Compound  Space group  System  Theory  Remark  Result
Ga$_{2}$AsSb  R3m  -  r²SCAN  -  density of states within about 0.2 eV of the Fermi level 0.018 states/eV per atom
cubic CsSnBr3  Pm-3m  +2% uniaxial strain along [110]  PBE  without LO-TO splitting  highest zone-center phonon frequency 44 cm-1